DFT results

antifluorite diberyllium boride in Fm-3m, cubic, (111) face, t_film = 10.6 Å by PBEsol+D3(BJ) (remark: doubtful: it includes the strain energy of another functional's geometry) → γ_surf 2.51 J m-2
hcp Pb in P63/mmc, (0001) surface, 8.9 Å film by PBE → γ_surf 0.37 J m-2 [observed: Pb (Fm-3m): mean surface energy 0.56 J/m² (generally measured just below melting point)]
tetragonal LiSc₂Ga₂ in P4/mbm, tetragonal, (100) face, t_film = 10.3 Å by PBE → γ_surf 1.35 J m-2
monoclinic In₂GaAl₂P₅ in Cm, monoclinic, (010) face, t_film = 4.0 Å by WC (remark: doubtful: it includes the strain energy of another functional's geometry) → γ_surf 0.71 J m-2
YScInN3 in Imm2, (010) surface, 7.0 Å film by LDA (remark: doubtful: it includes the strain energy of another functional's geometry) → γ_surf 1.28 J m-2
Ag2GeS3 in Cmc21, (010) surface, 10.6 Å film by PBEsol (remark: doubtful: it includes the strain energy of another functional's geometry) → γ_surf 0.29 J m-2
β-MoB2 in R-3m, (11-20) surface, 7.5 Å film by r2SCAN (remark: doubtful: it includes the strain energy of another functional's geometry) → γ_surf 3.14 J m-2
trigonal Zn₃S₂Se in P3m1, trigonal, (11-20) face, t_film = 7.7 Å by PBE+D3(BJ) (remark: doubtful: it includes the strain energy of another functional's geometry) → γ_surf 0.60 J m-2
orthorhombic PbSi₂Ge₃ in Imm2, orthorhombic, (010) face, t_film = 6.1 Å by PBE (remark: doubtful: it includes the strain energy of another functional's geometry) → γ_surf 0.88 J m-2
cubic palladium diarsenide (PdAs₂) in Pa-3, cubic, (001) face, t_film = 6.0 Å by PET-OMat-S (machine-learned potential) → γ_surf 0.63 J m-2
B1 lead sulphide, (001) face, t_film = 9.0 Å by LDA (remark: doubtful: it includes the strain energy of another functional's geometry) → γ_surf 0.38 J m-2
trigonal VCrSe₂ in P-3m1, trigonal, (10-10) face, t_film = 6.3 Å by PBEsol (remark: not the ground state) → γ_surf 0.56 J m-2